First-principles data

We ran r²SCAN+rVV10 on a free-standing (101) film of 6 cation layers cut from anatase (I41/amd) TiO2 (2×1 cell, bare, doped with 1 N for O and 1 F for O per 39 Å² cell, dopants in the outermost cation layer) (remark: not checked against measurements; the k-mesh can miss a band edge) and found that its ionisation energy (face near the dopants) is 7.37 eV, its ionisation energy (far face) is 7.46 eV, its electron affinity (face near the dopants) is 5.00 eV, its electron affinity (far face) is 5.08 eV and its theoretical band gap (counting any surface states) is 2.37 eV.
We ran one-shot HSE06 on r²SCAN+rVV10 orbitals and geometries on a free-standing (110)-cut membrane of rutile-structured TiO2 (P42/mnm) comprising 6 cationic layers (2×1 cell, bare, doped with 2 In for Ti and 1 O vacancy per 38 Å² cell, dopants in the outermost cation layer) (remark: not checked against measurements; the k-mesh can miss a band edge) and found that its ionisation energy (face near the dopants) is 7.87 eV and its ionisation energy (far face) is 8.34 eV.
When a freestanding (100)-oriented HfO2 thin film 6 cation layers thick, cut from the ferroelectric orthorhombic Pca2_1 phase (polar axis c, 1×2 cell, bare, doped with 1 Ca for Hf and 1 O vacancy per 51 Å² cell, dopants in the middle layers) is calculated with r²SCAN+rVV10 (remark: not checked against measurements; the doped film is only metastable; the k-mesh can miss a band edge), the ionisation energy (face with the higher vacuum level) is 7.67 eV, the ionisation energy (face with the lower vacuum level) is 7.14 eV, the electron affinity (face with the higher vacuum level) is 3.86 eV, the electron affinity (face with the lower vacuum level) is 3.33 eV and the theoretical band gap (counting any surface states) is 3.82 eV.
We ran one-shot HSE06 on r²SCAN+rVV10 orbitals and geometries on a freestanding (100)-oriented ZrO2 thin film 6 cation layers thick, cut from the ferroelectric orthorhombic Pca2_1 phase (polar axis c, 1×2 cell, bare, doped with 1 Zn for Zr and 1 O vacancy per 51 Å² cell, dopants in the middle layers) (remark: not checked against measurements; the doped film is only metastable; the k-mesh can miss a band edge) and found that its ionisation energy (face with the higher vacuum level) is 8.35 eV, its ionisation energy (face with the lower vacuum level) is 8.17 eV, its electron affinity (face with the higher vacuum level) is 3.29 eV, its electron affinity (face with the lower vacuum level) is 3.11 eV and its theoretical band gap (counting any surface states) is 5.06 eV.
We ran one-shot HSE06 on r²SCAN+rVV10 orbitals and geometries on a free-standing Hf0.5Zr0.5O2 slab (parent phase: tetragonal P42/nmc, orientation: (110), cation layers: 6) (indexed on a 3.6 × 3.6 × 5.2 Å cell, Hf and Zr in alternate planes, with 1 × (3 O replaced by 2 N) on each face per 26 Å² cell) (remark: not checked against measurements; it may have no barrier to the lower form; only metastable; the k-mesh can miss a band edge) and found that its ionisation energy (face with the lower vacuum level) is 5.85 eV, its electron affinity (face with the higher vacuum level) is 4.05 eV, its electron affinity (face with the lower vacuum level) is 2.41 eV and its theoretical band gap (counting any surface states) is 3.45 eV.
We ran one-shot HSE06 on r²SCAN+rVV10 orbitals and geometries on a free-standing (111) film of 6 cation layers cut from polar orthorhombic (Pca21) HfO2 (polar axis c, 1×2 cell, with 2 × (OH⁻ added on the positive face and H⁺ added on the negative face), doped with 2 Al for Hf and 1 O vacancy per 90 Å² cell, dopants in the outermost cation layer at the polarization's positive face) (remark: not checked against measurements; includes a lasting rearrangement of the host; sensitive to the arrangement of H; the k-mesh can miss a band edge) and found that its ionisation energy (polarization's positive face) is 7.52 eV, its ionisation energy (polarization's negative face) is 6.95 eV, its electron affinity (polarization's positive face) is 1.80 eV, its electron affinity (polarization's negative face) is 1.23 eV and its theoretical band gap (counting any surface states) is 5.72 eV.
When a free-standing (110) film of 4 cation layers cut from rutile (P42/mnm) GeO2 (2×1 cell, with 1 × (3 O replaced by 2 N) on each face per 36 Å² cell) is calculated with r²SCAN+rVV10 (remark: not checked against measurements; the k-mesh can miss a band edge), the ionisation energy (mean of both faces) is 6.86 eV, the electron affinity (mean of both faces) is 5.89 eV and the theoretical band gap (counting any surface states) is 0.97 eV.
When a free-standing (110) film of 2 cation layers cut from tetragonal (P42/nmc) HfO2 (indexed on a 3.6 × 3.6 × 5.2 Å cell, in-plane lattice relaxed, with areas as cut, bare) is calculated with one-shot HSE06 on r²SCAN+rVV10 orbitals and geometries (remark: not checked against measurements; the film left that phase as it relaxed, and what it became depends on the search; the k-mesh can miss a band edge), the ionisation energy (mean of both faces) is 9.54 eV, the electron affinity (mean of both faces) is 2.64 eV and the theoretical band gap (counting any surface states) is 6.90 eV.
We ran r²SCAN+rVV10 on a free-standing (110) film of 6 cation layers cut from rutile (P42/mnm) SnO2 (2×1 cell, bare, doped with 1 Zn for Sn and 1 O vacancy per 43 Å² cell, dopants in the middle layers) (remark: not checked against measurements; the k-mesh can miss a band edge) and found that its ionisation energy (mean of both faces) is 7.76 eV, its electron affinity (mean of both faces) is 6.58 eV and its theoretical band gap (counting any surface states) is 1.18 eV.
We ran one-shot HSE06 on r²SCAN+rVV10 orbitals and geometries on a freestanding (011)-oriented ZrO2 thin film 8 cation layers thick, cut from the ferroelectric orthorhombic Pca2_1 phase (polar axis c, at -1.5% biaxial strain, bare) (remark: not checked against measurements; it may have no barrier to the lower form; only metastable; the k-mesh can miss a band edge) and found that its ionisation energy (polarization's positive face) is 5.29 eV, its ionisation energy (polarization's negative face) is 7.07 eV, its electron affinity (polarization's positive face) is 1.38 eV, its electron affinity (polarization's negative face) is 3.16 eV and its theoretical band gap (counting any surface states) is 3.91 eV.
When a free-standing (111) film of 5 cation layers cut from cubic (fluorite, Fm-3m) CeO2 (with 3 NH3 taken up on each face per 51 Å² cell) is calculated with r²SCAN+rVV10 (remark: the same calculation in HSE06 missed its lab check; some molecules are loosely bound and turn easily; sensitive to the arrangement of H; the k-mesh can miss a band edge), the ionisation energy (from the bulk band edge, mean of both faces) is 5.22 eV.
When a free-standing (100) film of 6 cation layers cut from polar orthorhombic (Pca21) Hf0.5Zr0.5O2 (polar axis c, Hf and Zr in alternate planes, 1×2 cell, bare, doped with 2 Nd for Hf and 1 O vacancy per 51 Å² cell, dopants in the middle layers) is calculated with r²SCAN+rVV10 (remark: not checked against measurements; the doped film is only metastable; the k-mesh can miss a band edge; 4f levels left out), the ionisation energy (face with the higher vacuum level before doping) is 7.30 eV, the ionisation energy (face with the lower vacuum level before doping) is 7.64 eV, the electron affinity (face with the higher vacuum level before doping) is 3.55 eV, the electron affinity (face with the lower vacuum level before doping) is 3.89 eV and the theoretical band gap (counting any surface states) is 3.75 eV.
When a free-standing (0001) film of 7 cation layers cut from wurtzite (P63mc) GaN (2×2 cell, with 3 × (OH⁻ added on the positive face and H⁺ added on the negative face), doped with 1 Al for Ga per 35 Å² cell, dopants in the outermost cation layer at the polarization's negative face) is calculated with one-shot HSE06 on r²SCAN+rVV10 orbitals and geometries (remark: not checked against measurements; sensitive to the arrangement of H; the k-mesh can miss a band edge), the ionisation energy (polarization's positive face) is 5.69 eV, the ionisation energy (polarization's negative face) is 4.63 eV, the electron affinity (polarization's positive face) is 2.61 eV, the electron affinity (polarization's negative face) is 1.55 eV and the theoretical band gap (counting any surface states) is 3.08 eV.
We ran r²SCAN+rVV10 on a free-standing (-111) slab of monoclinic (P21/c) HfO2 with 6 cation layers (with 2 H2O taken up on each face, doped with 1 La for Hf and 1 interstitial H per 44 Å² cell, dopants in the middle layers) (remark: not checked against measurements; sensitive to the arrangement of H; the k-mesh can miss a band edge) and found that its ionisation energy (face with the higher vacuum level) is 6.59 eV, its ionisation energy (face with the lower vacuum level) is 5.93 eV, its electron affinity (face with the higher vacuum level) is 2.43 eV, its electron affinity (face with the lower vacuum level) is 1.77 eV and its theoretical band gap (counting any surface states) is 4.15 eV.
When a free-standing (001) slab of monoclinic (P21/c) HfO2 with 6 cation layers (2×1 cell, bare, doped with 1 Y for Hf and 1 interstitial H per 53 Å² cell, dopants in the middle layers) is calculated with r²SCAN+rVV10 (remark: not checked against measurements; the k-mesh can miss a band edge), the ionisation energy (face with the higher vacuum level) is 7.40 eV, the ionisation energy (face with the lower vacuum level) is 7.13 eV, the electron affinity (face with the higher vacuum level) is 3.44 eV, the electron affinity (face with the lower vacuum level) is 3.16 eV and the theoretical band gap (counting any surface states) is 3.97 eV.
When a free-standing (001) film of 6 cation layers cut from polar orthorhombic (Pca21) ZrO2 (polar axis c, 1×2 cell, with 2 × (OH⁻ added on the positive face and H⁺ added on the negative face), doped with 2 In for Zr and 1 O vacancy per 53 Å² cell, dopants in the outermost cation layer at the polarization's positive face) is calculated with r²SCAN+rVV10 (remark: not checked against measurements; includes a lasting rearrangement of the host; sensitive to the arrangement of H; the k-mesh can miss a band edge), the ionisation energy (polarization's positive face) is 7.39 eV, the ionisation energy (polarization's negative face) is 5.75 eV, the electron affinity (polarization's positive face) is 4.00 eV, the electron affinity (polarization's negative face) is 2.37 eV and the theoretical band gap (counting any surface states) is 3.39 eV.
When a free-standing (001) slab of antipolar orthorhombic (Pbca) HfO2 with 6 cation layers (indexed on a 10.0 × 5.2 × 5.0 Å cell, bare, doped with 1 Si for Hf per 52 Å² cell, dopants in the middle layers) is calculated with r²SCAN+rVV10 (remark: not checked against measurements; the k-mesh can miss a band edge), the ionisation energy (face with the higher vacuum level) is 7.17 eV, the ionisation energy (face with the lower vacuum level) is 7.09 eV, the electron affinity (face with the higher vacuum level) is 3.13 eV, the electron affinity (face with the lower vacuum level) is 3.05 eV and the theoretical band gap (counting any surface states) is 4.04 eV.
When a freestanding (001)-oriented ZrO2 thin film 6 cation layers thick, cut from the ferroelectric orthorhombic Pca2_1 phase (polar axis c, 1×2 cell, with 2 × (OH⁻ added on the positive face and H⁺ added on the negative face), doped with 1 La for Zr and 1 interstitial H per 53 Å² cell, dopants in the outermost cation layer at the polarization's negative face) is calculated with r²SCAN+rVV10 (remark: not checked against measurements; sensitive to the arrangement of H; the k-mesh can miss a band edge), the ionisation energy (polarization's positive face) is 6.73 eV, the ionisation energy (polarization's negative face) is 5.44 eV, the electron affinity (polarization's positive face) is 2.64 eV, the electron affinity (polarization's negative face) is 1.35 eV and the theoretical band gap (counting any surface states) is 4.09 eV.
We ran r²SCAN+rVV10 on a free-standing (101) film of 6 cation layers cut from anatase (I41/amd) TiO2 (2×1 cell, bare, doped with 2 Lu for Ti and 1 O vacancy per 39 Å² cell, dopants in the outermost cation layer) (remark: not checked against measurements; the k-mesh can miss a band edge; 4f levels left out) and found that its ionisation energy (face near the dopants) is 6.65 eV, its ionisation energy (far face) is 7.70 eV, its electron affinity (face near the dopants) is 4.01 eV, its electron affinity (far face) is 5.06 eV and its theoretical band gap (counting any surface states) is 2.64 eV.
When a free-standing Hf0.5Zr0.5O2 slab (parent phase: tetragonal P42/nmc, orientation: (101), cation layers: 6) (indexed on a 3.6 × 3.6 × 5.2 Å cell, Hf and Zr in alternate planes, bare, doped with 1 Ba for Hf and 1 O vacancy per 45 Å² cell, dopants in the middle layers) is calculated with r²SCAN+rVV10 (remark: not checked against measurements; includes the doped film's leaving its phase; the k-mesh can miss a band edge), the ionisation energy (face with the higher vacuum level) is 6.85 eV, the ionisation energy (face with the lower vacuum level) is 6.47 eV, the electron affinity (face with the higher vacuum level) is 2.79 eV, the electron affinity (face with the lower vacuum level) is 2.40 eV and the theoretical band gap (counting any surface states) is 4.07 eV.
We ran one-shot HSE06 on r²SCAN+rVV10 orbitals and geometries on a freestanding (010)-oriented HfO2 thin film 6 cation layers thick, cut from the ferroelectric orthorhombic Pca2_1 phase (polar axis c, 2×1 cell, bare, doped with 2 Gd for Hf and 1 O vacancy per 53 Å² cell, dopants in the outermost cation layer at the face with the higher vacuum level before doping) (remark: not checked against measurements; the k-mesh can miss a band edge; 4f levels left out) and found that its ionisation energy (face with the higher vacuum level before doping) is 7.02 eV, its ionisation energy (face with the lower vacuum level before doping) is 8.89 eV, its electron affinity (face with the higher vacuum level before doping) is 2.34 eV, its electron affinity (face with the lower vacuum level before doping) is 4.21 eV and its theoretical band gap (counting any surface states) is 4.68 eV.
We ran one-shot HSE06 on r²SCAN+rVV10 orbitals and geometries on a free-standing (001) slab of monoclinic (P21/c) Hf0.5Zr0.5O2 with 6 cation layers (Hf and Zr in alternate planes, 2×1 cell, bare, doped with 2 La for Hf and 1 O vacancy per 53 Å² cell, dopants in the middle layers) (remark: not checked against measurements; the k-mesh can miss a band edge) and found that its ionisation energy (face with the higher vacuum level before doping) is 8.36 eV, its ionisation energy (face with the lower vacuum level before doping) is 8.12 eV, its electron affinity (face with the higher vacuum level before doping) is 3.49 eV, its electron affinity (face with the lower vacuum level before doping) is 3.25 eV and its theoretical band gap (counting any surface states) is 4.86 eV.
We ran r²SCAN+rVV10 on a free-standing (-111) slab of monoclinic (P21/c) ZrO2 with 6 cation layers (bare, doped with 1 Mg for Zr and 1 O vacancy per 44 Å² cell, dopants in the second cation layer) (remark: not checked against measurements; includes a move of the O vacancy to the surface; the k-mesh can miss a band edge) and found that its ionisation energy (face near the dopants) is 6.19 eV, its ionisation energy (far face) is 6.84 eV, its electron affinity (face near the dopants) is 2.29 eV, its electron affinity (far face) is 2.94 eV and its theoretical band gap (counting any surface states) is 3.91 eV.
We ran one-shot HSE06 on r²SCAN+rVV10 orbitals and geometries on a freestanding (100)-oriented ZrO2 thin film 6 cation layers thick, cut from the ferroelectric orthorhombic Pca2_1 phase (polar axis c, 1×2 cell, bare, doped with 1 Y for Zr and 1 interstitial H per 51 Å² cell, dopants in the middle layers) (remark: not checked against measurements; the doped film is only metastable; the k-mesh can miss a band edge) and found that its ionisation energy (face with the higher vacuum level) is 8.35 eV, its ionisation energy (face with the lower vacuum level) is 7.99 eV, its electron affinity (face with the higher vacuum level) is 3.47 eV, its electron affinity (face with the lower vacuum level) is 3.11 eV and its theoretical band gap (counting any surface states) is 4.88 eV.